Ge-O bond breaking by HCl(aq) in GeO2 modeled as a GeCl2(OH)-OGeH3 cluster, associative route in 1 M pre-associated etchant with 3 extra explicit solvent waters
functional: ωB97M-V/C-PCM//B3LYP-D4
remark: this method missed its lab check
reactant-complex free energy at 25 °C, referenced to the free reactants: 16.9 kJ/mol
ΔG‡(TS1) vs. separated reactants (Ge–Cl formation, 25 °C): 33.9 kJ/mol
Gibbs free energy of the first intermediate (adduct) relative to the separated reactants at 25 °C: 31.3 kJ/mol
Gibbs free energy change from the separated reactants to the second intermediate, an adduct, at 25 °C: 20.6 kJ/mol
free energy at 25 °C of the third activated complex (cleavage of the Ge-O bond) with the separated reactants taken as zero: 34.0 kJ/mol
free energy of the product complex with respect to the isolated reactants at 25 °C: 23.1 kJ/mol

oxidation of the Ge–Si bond in the SiGe cluster model GeH2(SiH3)-SiH3 by HOCl in aqueous solution, +3 explicit H2O, 1 M etchant, 1-step oxidation
functional: ωB97M-V/SMD//B3LYP-D4
remark: this method missed its lab check
reactant-complex free energy at 25 °C, referenced to the free reactants: 29.3 kJ/mol
Gibbs energy of the transition state relative to the separated reactants (Ge-O forms, Si-O forms, Ge-Si breaks, O-Cl breaks and H transfer, 25 °C): 103.0 kJ/mol
free energy of the product complex with respect to the isolated reactants at 25 °C: -334.7 kJ/mol

aqueous reaction between HF and Si(CH2SiH3)2F-CH2SiH3 (a cluster analogue of SiC or SiCO) that breaks the Si–C linkage, 3 extra explicit H2O, [etchant] = 1 M, associative pathway
functional: LC-ωPBE-D3(BJ)/SMD//B3LYP-D4
remark: this method missed its lab check
reactant-complex free energy at 25 °C, referenced to the free reactants: 27.7 kJ/mol
G(adduct intermediate) − G(separated reactants) at 25 °C: 69.7 kJ/mol
Gibbs energy at 25 °C of the second activated complex (Si–C bond scission and 2 hydrogen transfers) taking the separated reactants as zero: 174.3 kJ/mol
free energy of the product complex with respect to the isolated reactants at 25 °C: -66.7 kJ/mol

Al-O bond breaking by acid hydrolysis (H3O⁺, aqueous) in the AlF2(H2O)-OAl(OH)2(H2O) cluster model of Al2O3, hydrolytic pathway, 1 M etchant, 3 added explicit waters
functional: PBE0-D3(BJ)/SMD//B3LYP-D4
remark: this method missed its lab check; includes the metal's uptake of water; the metal may hold too few waters; forms with a further bridge, which can be much lower, were left out
reactant-complex free energy at 25 °C, referenced to the free reactants: -31.6 kJ/mol
relative Gibbs free energy of the Al–O cleavage TS at 25 °C (separated reactants = 0): 18.3 kJ/mol
free energy of the product complex with respect to the isolated reactants at 25 °C: -14.0 kJ/mol

reaction in water of the OH⁻ anion with the silicon nitride model compound Si(NH2)2F-N(SiH3)2 to break the Si–N bond, 3 extra explicit H2O, [etchant] = 1 M, associative pathway
functional: PBE0-D3(BJ)/SMD//B3LYP-D4
remark: this method missed its lab check
reactant-complex free energy at 25 °C, referenced to the free reactants: 31.8 kJ/mol
Gibbs free energy of the first transition state (Si-O bond formation and H transfer) relative to the separated reactants at 25 °C: 53.9 kJ/mol
G(adduct intermediate) − G(separated reactants) at 25 °C: -2.8 kJ/mol
Gibbs energy at 25 °C of the second transition state, where the silicon–nitrogen bond breaks, referenced to infinitely separated reactants: 43.1 kJ/mol
free energy of the product complex with respect to the isolated reactants at 25 °C: -30.3 kJ/mol

aqueous Si-Si bond oxidation with H2O2 as the oxidant in the SiH(GeH3)(SiH3)-SiH3 cluster used to model SiGe, with 3 extra water molecules treated explicitly, 1 mol L⁻¹ etchant, oxidation via a multistep mechanism
functional: ωB97M-V/SMD//B3LYP-D4
remark: this method missed its lab check
reactant-complex free energy at 25 °C, referenced to the free reactants: 27.8 kJ/mol
Gibbs free energy of the first transition state (Si-O bond formation and 2 H transfers) relative to the separated reactants at 25 °C: 107.4 kJ/mol
Gibbs free energy of the intermediate (bond intact) relative to the separated reactants at 25 °C: 106.7 kJ/mol
G_rel of TS2 (Si–O formation + Si–Si scission + O–O scission + H transfer, 25 °C, zero at isolated reactants): 134.2 kJ/mol
free energy of the product complex with respect to the isolated reactants at 25 °C: -450.0 kJ/mol

aqueous Ga(OH)2(H2O)-NHGa(OH)2(H2O) + OH⁻ reaction (Ga–N cleavage, GaN cluster model), hydrolytic pathway, 1 M etchant, 3 added explicit waters
functional: ωB97M-V/C-PCM//B3LYP-D4
remark: this method missed its lab check; includes the metal's uptake of water; the metal may hold too few waters; forms with a further bridge, which can be much lower, were left out
reactant-complex free energy at 25 °C, referenced to the free reactants: -67.0 kJ/mol
relative Gibbs free energy of the Ga–N cleavage TS at 25 °C (separated reactants = 0): -7.4 kJ/mol
free energy of the product complex with respect to the isolated reactants at 25 °C: -75.5 kJ/mol

aqueous cleavage of the Si-O bond of SiF-O at a corner of the cube Si8O12, whose other corners bear H (a cluster model of SiO2) by H3PO4, 3 extra explicit H2O, [etchant] = 1 M, associative pathway
functional: r2SCAN-D4/SMD//B3LYP-D4
remark: this method missed its lab check
reactant-complex free energy at 25 °C, referenced to the free reactants: 24.4 kJ/mol
ΔG‡(TS1) vs. separated reactants (Si–O formation, 25 °C): 53.9 kJ/mol
G(adduct intermediate) − G(separated reactants) at 25 °C: 21.4 kJ/mol
free energy of the second transition state (Si–O bond breaking and hydrogen transfer) with respect to the isolated reactants at 25 °C: 65.5 kJ/mol
free energy of the product complex with respect to the isolated reactants at 25 °C: 11.1 kJ/mol

oxidative reaction of H2O2 with the Si–H bond of the silicon model cluster SiH2(SiH3)–H in aqueous medium, +3 explicit H2O, 1 M etchant, 1-step oxidation
functional: PBE0-D3(BJ)/SMD//B3LYP-D4
remark: this method missed its lab check
reactant-complex free energy at 25 °C, referenced to the free reactants: 29.0 kJ/mol
Gibbs free energy of the transition state (Si–O and H–O formation, Si–H and O–O cleavage) relative to the separated reactants at 25 °C: 132.1 kJ/mol
free energy of the product complex with respect to the isolated reactants at 25 °C: -389.3 kJ/mol

ethylenediamine-assisted hydrolysis of the Si–O bond in Si(OSiH3)F2-OSiH3 (SiO2 cluster model) in aqueous solution, 3 extra explicit H2O, [etchant] = 1 M, associative pathway
functional: r2SCAN-D4/SMD//B3LYP-D4
remark: this method missed its lab check
reactant-complex free energy at 25 °C, referenced to the free reactants: 25.5 kJ/mol
ΔG‡(TS1) vs. separated reactants (Si–O formation, 25 °C): 35.6 kJ/mol
Gibbs free energy of the first intermediate (adduct) relative to the separated reactants at 25 °C: 16.0 kJ/mol
Gibbs free energy of TS2 (2 H transfers) relative to the separated reactants at 25 °C: 6.3 kJ/mol
Gibbs free energy change from the separated reactants to the second intermediate, an adduct, at 25 °C: -34.8 kJ/mol
Gibbs energy of the third reaction intermediate (adduct) minus the summed Gibbs energies of the individual reactants at 25 °C: -21.1 kJ/mol

aqueous cleavage of the Ga-O bond of [Ga(OH)3-OSi(OH)3]⁻ (a cluster model of a silicate of Ga) by acid hydrolysis with H3O⁺, hydrolytic pathway, 1 M etchant, 3 added explicit waters
functional: ωB97M-V/C-PCM//B3LYP-D4
remark: this method missed its lab check; includes the metal's uptake of water; the metal may hold too few waters; forms with a further bridge, which can be much lower, were left out
reactant-complex free energy at 25 °C, referenced to the free reactants: -38.6 kJ/mol
relative Gibbs free energy of the Ga–O cleavage TS at 25 °C (separated reactants = 0): -8.2 kJ/mol
free energy of the product complex with respect to the isolated reactants at 25 °C: -20.5 kJ/mol

ethylenediamine-mediated aqueous Si–N bond hydrolysis in the SiF3-NHSiH3 cluster model of SiN_x, 3 extra explicit H2O, [etchant] = 1 M, associative pathway
functional: ωB97M-V/SMD//B3LYP-D4
remark: this method missed its lab check
reactant-complex free energy at 25 °C, referenced to the free reactants: 22.8 kJ/mol
Gibbs free energy of the first intermediate (adduct) relative to the separated reactants at 25 °C: -1.2 kJ/mol
Gibbs free energy of TS2 (2 H transfers) relative to the separated reactants at 25 °C: -0.7 kJ/mol
Gibbs free energy change from the separated reactants to the second intermediate, an adduct, at 25 °C: -56.5 kJ/mol
free energy of the H-transfer transition state TS3 relative to the isolated reactants at 25 °C: -7.4 kJ/mol
Gibbs energy of the third reaction intermediate (adduct) minus the summed Gibbs energies of the individual reactants at 25 °C: -21.7 kJ/mol

Si-C bond-breaking step in the aqueous etch of Si(OH)3-CH3 (cluster model of an organosilicate low-k dielectric) by water aided by ethylenediamine, 3 extra explicit H2O, [etchant] = 1 M, associative pathway
functional: ωB97M-V/C-PCM//B3LYP-D4
remark: this method missed its lab check
reactant-complex free energy at 25 °C, referenced to the free reactants: 12.0 kJ/mol
Gibbs free energy of the first transition state (Si-O bond formation and H transfer) relative to the separated reactants at 25 °C: 56.9 kJ/mol
G(adduct intermediate) − G(separated reactants) at 25 °C: 54.3 kJ/mol
G_rel(TS2) at 25 °C (Si–C bond rupture and H transfer, separated reactants = 0): 150.0 kJ/mol
free energy of the product complex with respect to the isolated reactants at 25 °C: -81.7 kJ/mol

the aqueous oxidation of the Ge-Ge bond of Ge(GeH3)2(OH)-GeH3 (a cluster model of germanium) by HO2⁻, 3 further explicit waters, etchant at 1 mol/L, one-step oxidation
functional: PBE0-D3(BJ)/SMD//B3LYP-D4
remark: this method missed its lab check
reactant-complex free energy at 25 °C, referenced to the free reactants: 0.2 kJ/mol
Gibbs energy of the transition state relative to the separated reactants (2 Ge-O bonds form, Ge-Ge breaks, O-O breaks and H transfer, 25 °C): 69.4 kJ/mol
free energy of the product complex with respect to the isolated reactants at 25 °C: -336.1 kJ/mol

aqueous cleavage of the Si-O bond of Si(OH)3-OAl(OH)3⁻ (a cluster model of a silicate of Al) by HF with H3O⁺, associative route in 1 M pre-associated etchant with 3 extra explicit solvent waters
functional: PBE0-D3(BJ)/SMD//B3LYP-D4
remark: this method missed its lab check; includes the metal's uptake of water; the metal may hold too few waters; forms with a further bridge, which can be much lower, were left out
reactant-complex free energy at 25 °C, referenced to the free reactants: -48.2 kJ/mol
ΔG‡(TS1) vs. separated reactants (Si–F formation, 25 °C): 12.6 kJ/mol
Gibbs free energy of the first intermediate (adduct) relative to the separated reactants at 25 °C: -1.1 kJ/mol
Gibbs free energy change from the separated reactants to the second intermediate, an adduct, at 25 °C: -19.0 kJ/mol
free energy of the H-transfer transition state TS3 relative to the isolated reactants at 25 °C: 2.4 kJ/mol
Gibbs energy of the third reaction intermediate (adduct) minus the summed Gibbs energies of the individual reactants at 25 °C: -4.1 kJ/mol

Si-O bond breaking by H3PO4(aq) in SiO2 modeled as a Si(OSiH3)3-OSiH3 cluster, 3 extra explicit H2O, [etchant] = 1 M, associative pathway
functional: LC-ωPBE-D3(BJ)/SMD//B3LYP-D4
remark: this method missed its lab check
reactant-complex free energy at 25 °C, referenced to the free reactants: 29.8 kJ/mol
Gibbs free energy of the first intermediate (adduct) relative to the separated reactants at 25 °C: 63.1 kJ/mol
ΔG‡(TS2, H transfer) measured from the separated reactants at 25 °C: 70.2 kJ/mol
Gibbs free energy change from the separated reactants to the second intermediate, an adduct, at 25 °C: 72.0 kJ/mol
free energy of the product complex with respect to the isolated reactants at 25 °C: 33.7 kJ/mol

the aqueous cleavage of the Zn-O bond of Zn(OH)(H2O)2-OSn(OH)3 (a cluster model of an oxide of In, Ga, Zn or Sn, such as IGZO or ITO) by HCl, 3 further explicit waters, etchant at 1 mol/L, its parts already together, a path on which the metal first binds the new group
functional: r2SCAN-D4/SMD//B3LYP-D4
remark: this method missed its lab check; includes the metal's uptake of water; the metal may hold too few waters; forms with a further bridge, which can be much lower, were left out
reactant-complex free energy at 25 °C, referenced to the free reactants: -121.4 kJ/mol
ΔG‡(TS1) vs. separated reactants (Zn–Cl formation, 25 °C): -112.8 kJ/mol
ΔG(separated reactants → intermediate) at 25 °C, with the bond still intact and a new ligand other than water on the metal: -146.8 kJ/mol
Gibbs energy at 25 °C of the second transition state, where the zinc–oxygen bond breaks, referenced to infinitely separated reactants: -124.9 kJ/mol
free energy of the product complex with respect to the isolated reactants at 25 °C: -143.0 kJ/mol

aqueous cleavage of the Si-H bond of Si(SiH3)3-H (a cluster model of silicon) by HF with HCl, direct reaction with 1 M pre-associated etchant without forming an adduct, 3 extra explicit solvent waters
functional: ωB97M-V/SMD//B3LYP-D4
remark: this method missed its lab check
reactant-complex free energy at 25 °C, referenced to the free reactants: 28.6 kJ/mol
Gibbs free energy of activation for Si–F bond formation, Si–H bond cleavage and 2 H transfers at 25 °C relative to the separated reactants: 97.9 kJ/mol
free energy of the product complex with respect to the isolated reactants at 25 °C: -42.7 kJ/mol

aqueous cleavage of the Si-N bond of Si(NH2)2(OH)-NHSiH3 (a cluster model of silicon nitride) by acetic acid, 3 extra explicit H2O, [etchant] = 1 M, associative pathway
functional: r2SCAN-D4/SMD//B3LYP-D4
remark: this method missed its lab check
reactant-complex free energy at 25 °C, referenced to the free reactants: -4.2 kJ/mol
ΔG‡(TS1) vs. separated reactants (Si–O formation, 25 °C): 33.5 kJ/mol
Gibbs free energy of the first intermediate (adduct) relative to the separated reactants at 25 °C: 0.2 kJ/mol
ΔG‡(TS2, H transfer) measured from the separated reactants at 25 °C: 7.2 kJ/mol
Gibbs free energy change from the separated reactants to the second intermediate, an adduct, at 25 °C: -14.9 kJ/mol
Gibbs energy of the third reaction intermediate (adduct) minus the summed Gibbs energies of the individual reactants at 25 °C: -49.7 kJ/mol

Si–Si bond oxidation in Si(OH)3-SiH3 (Si cluster model) by aqueous HO2⁻, 1 further explicit water, etchant at 1 mol/L, multistep oxidation
functional: PBE0-D3(BJ)/SMD//B3LYP-D4
remark: this method missed its lab check; with so few waters the separated reactants lie too high, so the etchant seems too reactive
reactant-complex free energy at 25 °C, referenced to the free reactants: -16.0 kJ/mol
ΔG‡(TS1) vs. separated reactants (Si–O formation, 25 °C): 8.6 kJ/mol
G(adduct intermediate) − G(separated reactants) at 25 °C: -5.3 kJ/mol
G_rel of TS2 (Si–O formation + Si–Si scission + O–O scission + H transfer, 25 °C, zero at isolated reactants): 6.9 kJ/mol
free energy of the product complex with respect to the isolated reactants at 25 °C: -535.1 kJ/mol

aqueous cleavage of the Si-O bond of Si(OH)3-OAs(OH)2 (a cluster model of arsenic-doped oxide) by HF with H3O⁺, associative route in 1 M pre-associated etchant with 3 extra explicit solvent waters
functional: r2SCAN-D4/SMD//B3LYP-D4
remark: this method missed its lab check
reactant-complex free energy at 25 °C, referenced to the free reactants: 10.2 kJ/mol
Gibbs free energy of the first transition state (Si-F bond formation and H transfer) relative to the separated reactants at 25 °C: 47.1 kJ/mol
Gibbs free energy of the first intermediate (adduct) relative to the separated reactants at 25 °C: 14.7 kJ/mol
Gibbs free energy of TS2 (2 H transfers) relative to the separated reactants at 25 °C: 32.4 kJ/mol
Gibbs free energy change from the separated reactants to the second intermediate, an adduct, at 25 °C: 32.0 kJ/mol
Gibbs energy of the third reaction intermediate (adduct) minus the summed Gibbs energies of the individual reactants at 25 °C: 20.6 kJ/mol

aqueous cleavage of the Ge-Ge bond of Ge(GeH3)(OH)2-GeH3 (a cluster model of germanium) by water (helped by F⁻), 3 more waters included explicitly, 1 mol dm⁻³ etchant, proceeds directly with no adduct
functional: PBE0-D3(BJ)/SMD//B3LYP-D4
remark: this method missed its lab check
reactant-complex free energy at 25 °C, referenced to the free reactants: 10.6 kJ/mol
free energy of the first transition state (Ge–O bond formation, Ge–Ge bond breaking and hydrogen transfer) with respect to the isolated reactants at 25 °C: 112.6 kJ/mol
Gibbs energy of the first intermediate relative to the separated reactants (with the bond broken and a new group on the center, 25 °C): 102.8 kJ/mol
G(INT2) − G(separated reactants) at 25 °C (bond broken, new group on the center): 111.1 kJ/mol
free energy of the H-transfer transition state TS3 relative to the isolated reactants at 25 °C: 108.3 kJ/mol
free energy of the product complex with respect to the isolated reactants at 25 °C: 11.3 kJ/mol

cleavage of the Si–C bond in Si(CH2SiH3)F2-CH2SiH3 (model cluster for SiC or SiCO) by aqueous HF2⁻, 3 extra explicit H2O, [etchant] = 1 M, associative pathway
functional: r2SCAN-D4/SMD//B3LYP-D4
remark: this method missed its lab check
reactant-complex free energy at 25 °C, referenced to the free reactants: 27.7 kJ/mol
ΔG‡(TS1) vs. separated reactants (Si–F formation, 25 °C): 41.0 kJ/mol
G(adduct intermediate) − G(separated reactants) at 25 °C: 24.7 kJ/mol
G_rel(TS2) at 25 °C (Si–C bond rupture and H transfer, separated reactants = 0): 126.2 kJ/mol
free energy of the product complex with respect to the isolated reactants at 25 °C: -90.9 kJ/mol

wet-etch step in which aqueous HF2⁻ breaks the Si-H bond of SiGe (modeled as the cluster Si(GeH3)2(SiH3)-H), 3 extra explicit H2O, [etchant] = 1 M, associative pathway
functional: ωB97M-V/C-PCM//B3LYP-D4
remark: this method missed its lab check
reactant-complex free energy at 25 °C, referenced to the free reactants: 44.2 kJ/mol
Gibbs free energy of the first transition state (Si-F bond formation and 2 H transfers) relative to the separated reactants at 25 °C: 65.4 kJ/mol
G(adduct intermediate) − G(separated reactants) at 25 °C: 56.1 kJ/mol
ΔG‡ of TS2 (Si–H scission with H transfer, 25 °C) measured from the separated reactants: 89.9 kJ/mol
free energy of the product complex with respect to the isolated reactants at 25 °C: -36.1 kJ/mol

the aqueous cleavage of the Si-O bond of Si(OH)3-OH by H2SO4, 3 further explicit waters, etchant at 1 mol/L, its parts already together, associative path
functional: r2SCAN-D4/SMD//B3LYP-D4
remark: this method missed its lab check
reactant-complex free energy at 25 °C, referenced to the free reactants: 9.3 kJ/mol
Gibbs free energy of the first transition state (Si-O bond formation and 2 H transfers) relative to the separated reactants at 25 °C: 46.6 kJ/mol
Gibbs free energy of the first intermediate (adduct) relative to the separated reactants at 25 °C: 41.0 kJ/mol
Gibbs free energy change from the separated reactants to the second intermediate, an adduct, at 25 °C: 42.3 kJ/mol
Gibbs energy at 25 °C of the second transition state, where the silicon–oxygen bond breaks, referenced to infinitely separated reactants: 46.3 kJ/mol
free energy of the product complex with respect to the isolated reactants at 25 °C: 16.8 kJ/mol

breaking of the In-O bond in [In(OH)3-OSi(OH)3]⁻ (a model cluster for indium silicate) by HF in aqueous solution, with 3 extra explicit water molecules and 1 M etchant, route where the new group first attaches to the metal
functional: r2SCAN-D4/SMD//B3LYP-D4
remark: this method missed its lab check; includes the metal's uptake of water; the metal may hold too few waters; forms with a further bridge, which can be much lower, were left out
reactant-complex free energy at 25 °C, referenced to the free reactants: -37.3 kJ/mol
ΔG‡(TS1) vs. separated reactants (In–F formation, 25 °C): -10.2 kJ/mol
free-energy difference at 25 °C (first intermediate, with the bond intact and a non-water entering group attached to the metal, minus separated reactants): -46.0 kJ/mol
Gibbs free energy of TS2 (2 H transfers) relative to the separated reactants at 25 °C: -18.3 kJ/mol
relative free energy of the bond-intact second intermediate bearing a new non-aqua ligand on the metal (25 °C, sum of isolated reactants set to zero): -28.1 kJ/mol
free energy at 25 °C of the third activated complex (cleavage of the In-O bond) with the separated reactants taken as zero: -12.5 kJ/mol

reaction in water of the OH⁻ anion with the silicon nitride model compound Si(OH)3-NHSi(OH)3 to break the Si–N bond, 3 extra explicit H2O, [etchant] = 1 M, associative pathway
functional: ωB97M-V/C-PCM//B3LYP-D4
remark: this method missed its lab check
reactant-complex free energy at 25 °C, referenced to the free reactants: -22.2 kJ/mol
Gibbs free energy of the first transition state (Si-O bond formation and H transfer) relative to the separated reactants at 25 °C: 26.2 kJ/mol
Gibbs free energy of the first intermediate (adduct) relative to the separated reactants at 25 °C: -4.2 kJ/mol
ΔG‡(TS2, H transfer) measured from the separated reactants at 25 °C: 24.8 kJ/mol
Gibbs free energy change from the separated reactants to the second intermediate, an adduct, at 25 °C: -14.6 kJ/mol
free energy at 25 °C of the third activated complex (cleavage of the Si-N bond) with the separated reactants taken as zero: -15.3 kJ/mol

aqueous cleavage of the Sn-O bond of Sn(OH)3-OGa(OH)2(H2O) (a cluster model of an oxide of In, Ga, Zn or Sn, such as IGZO or ITO) by F⁻, with 3 extra explicit water molecules and 1 M etchant, route where the new group first attaches to the metal
functional: ωB97M-V/SMD//B3LYP-D4
remark: this method missed its lab check; includes the metal's uptake of water; the metal may hold too few waters; forms with a further bridge, which can be much lower, were left out
reactant-complex free energy at 25 °C, referenced to the free reactants: -63.3 kJ/mol
Gibbs free energy of the first transition state (Sn-F bond formation and H transfer) relative to the separated reactants at 25 °C: -31.2 kJ/mol
ΔG(separated reactants → intermediate) at 25 °C, with the bond still intact and a new ligand other than water on the metal: -83.4 kJ/mol
Gibbs energy at 25 °C of the second transition state, where the tin–oxygen bond breaks, referenced to infinitely separated reactants: -36.2 kJ/mol
free energy of the product complex with respect to the isolated reactants at 25 °C: -69.6 kJ/mol

aqueous In(OH)F(H2O)-OIn(OH)2(H2O) + HF2⁻ reaction (In–O cleavage, In2O3 cluster model), with 3 extra explicit water molecules and 1 M etchant, route where the new group first attaches to the metal
functional: ωB97M-V/C-PCM//B3LYP-D4
remark: this method missed its lab check; includes the metal's uptake of water; the metal may hold too few waters; forms with a further bridge, which can be much lower, were left out
reactant-complex free energy at 25 °C, referenced to the free reactants: -105.0 kJ/mol
Gibbs free energy of the first transition state (In-F bond formation and In-O bond cleavage) relative to the separated reactants at 25 °C: -70.6 kJ/mol
ΔG(separated reactants → intermediate) at 25 °C, with the bond still intact and a new ligand other than water on the metal: -122.9 kJ/mol
free energy of the product complex with respect to the isolated reactants at 25 °C: -61.3 kJ/mol

hydrolysis of the Sn–N bond by liquid water in the Sn(OH)3-NHSn(OH)3 cluster model of an oxidized tin nitride surface, 3 extra explicit H2O, pure water, hydrolysis reaction
functional: LC-ωPBE-D3(BJ)/SMD//B3LYP-D4
remark: this method missed its lab check; includes the metal's uptake of water; the metal may hold too few waters; forms with a further bridge, which can be much lower, were left out
reactant-complex free energy at 25 °C, referenced to the free reactants: -86.1 kJ/mol
relative Gibbs free energy of the Sn–N cleavage TS at 25 °C (separated reactants = 0): -32.9 kJ/mol
free energy of the product complex with respect to the isolated reactants at 25 °C: -89.2 kJ/mol

aqueous Si(OH)3-OSiF3 + HF2⁻ reaction (Si–O cleavage, SiO2 cluster model), 3 extra explicit H2O, [etchant] = 1 M, associative pathway
functional: ωB97M-V/C-PCM//B3LYP-D4
remark: this method missed its lab check
reactant-complex free energy at 25 °C, referenced to the free reactants: -0.1 kJ/mol
ΔG‡(TS1) vs. separated reactants (Si–F formation, 25 °C): 30.4 kJ/mol
G(adduct intermediate) − G(separated reactants) at 25 °C: -2.0 kJ/mol
free energy of the second transition state (Si–O bond breaking and hydrogen transfer) with respect to the isolated reactants at 25 °C: 27.9 kJ/mol
free energy of the product complex with respect to the isolated reactants at 25 °C: 10.3 kJ/mol

hydrolysis of the Si–Si bond in the SiGe cluster model Si(GeH3)(SiH3)(OH)-SiH3 in aqueous solution, 3 additional explicit water molecules, pure water, direct pathway without an adduct
functional: ωB97M-V/SMD//B3LYP-D4
remark: this method missed its lab check
reactant-complex free energy at 25 °C, referenced to the free reactants: 11.9 kJ/mol
free energy of the first transition state (Si–O bond formation, Si–Si bond breaking and hydrogen transfer) with respect to the isolated reactants at 25 °C: 108.0 kJ/mol
relative free energy of the post-cleavage intermediate carrying a new group on its center (25 °C, sum of isolated reactants set to zero): 95.6 kJ/mol
ΔG‡(TS2, H transfer) measured from the separated reactants at 25 °C: 97.8 kJ/mol
free energy of the product complex with respect to the isolated reactants at 25 °C: -76.3 kJ/mol